First-principles data

compound	symmetry	system	method	remark	result
Cd1 Hg5 Te6	No. 156	neutral point defect Vac(Hg) (site 1 of 5), 36-atom cell, from the pure elements	SevenNet-l3i5 (machine-learned potential)	-	energy of formation 0.83 eV
Al2 P1 Sb1	No. 115	-	r2SCAN	-	incompressibility 70 GPa
K2AcLaS4	P2/m	Ba substituting for La, 1 in 4	LDA	doubtful	net spin magnetization integrated over the cell 0.000 μB; maximum local spin moment 0.000 μB
Al1 Mg2 S8 Ti3	No. 166	neutral point defect Al(Ti), 28-atom cell, from the pure elements	r2SCAN	-	energy of formation 0.75 eV
thortveitite-type In₂Si₂O₇	-	-	vdW-DF3-opt1	-	theoretical E_gap 2.87 eV
Al8 Hf3 Sc1	No. 156	point defect Pb(Al) (site 3 of 4), 1 in 24	LDA	-	N(E) within ~0.4 eV of EF 0.412 states/eV per atom
Au5 In2 Pd1	No. 55	-	PBEsol	-	N(E) within ~0.4 eV of EF 0.374 states/eV per atom
Co1 Ge4 Hf2 Ni1	No. 6	-	PBEsol	-	volume per atom 15.1 Å³/atom